added sulfur atom in amorphous Ru50Ta50, in one cell, at the most stable site, with nearby atoms Ru 2.33, Ru 2.39, Ta 2.44, Ta 2.46, Ta 2.48, Ru 2.50, Ta 2.76, Ru 2.82 Å away, without zero-point energy
functional: RPBE on rescaled r²SCAN geometries
remark: not checked against measurements; a learned potential made the glass
solution energy at the most stable site (per atom, from triplet S2 gas): -1.57 eV

added nitrogen atom in amorphous W4N, single model, ground-state site, W neighbours (2.03, 2.06, 2.13, 2.14, 2.16 Å), ZPE not included
functional: RPBE on rescaled r²SCAN geometries
remark: not checked against measurements; a learned potential made the glass
solution energy at the most stable site (per atom, from N2 gas): -0.87 eV

added nitrogen atom in amorphous W2C, single model, ground-state site, W neighbours (2.05, 2.05, 2.06, 2.09, 2.13 Å), ZPE not included
functional: RPBE on rescaled r²SCAN geometries
remark: not checked against measurements; a learned potential made the glass
solution energy at the most stable site (per atom, from N2 gas): -0.73 eV

added nitrogen atom in amorphous Ru80P20, single model, ground-state site, Ru neighbours (1.94, 1.95, 1.97, 2.05, 2.17 Å), ZPE not included
functional: PBEsol on rescaled r²SCAN geometries
remark: not checked against measurements; a learned potential made the glass
solution energy at the most stable site (per atom, from N2 gas): 0.32 eV

added fluorine atom in amorphous Cu50Ta50, single cell, lowest-energy site, Ta neighbors at 2.14, 2.17, 2.24 and 2.53 Å, no ZPE
functional: r²SCAN
remark: not checked against measurements; a learned potential made the glass
solution energy at the most stable site (per atom, from F2 gas): -2.30 eV

added carbon atom in amorphous Ta50C25N25, single model, ground-state site, Ta neighbours (2.07, 2.28, 2.31, 2.35, 2.44 Å), ZPE not included
functional: r²SCAN
remark: not checked against measurements; a most stable site has a host atom moved to another place, and a lower one may have been missed; a learned potential made the glass
solution energy at the most stable site (per atom, from diamond): -0.28 eV

added hydrogen atom in amorphous Ru70Ta30, in one cell, at the most stable site, with nearby atoms Ru 1.87, Ru 2.07, Ru 2.08, Ru 2.09, Ta 2.23, Ta 2.68 Å away, without zero-point energy
functional: PBEsol on rescaled r²SCAN geometries
remark: the same calculation in r2SCAN missed its lab check on diffusion barriers; a learned potential made the glass
solution energy at the most stable site (per atom, from H2 gas): -0.49 eV

an extra N atom in amorphous Ta4N, in one cell, at the most stable site, with nearby atoms Ta 2.08, Ta 2.10, Ta 2.22, Ta 2.31, Ta 2.39, Ta 2.39 Å away, without zero-point energy
functional: PBEsol on rescaled r²SCAN geometries
remark: not checked against measurements; a learned potential made the glass
solution energy at the most stable site (per atom, from N2 gas): -2.89 eV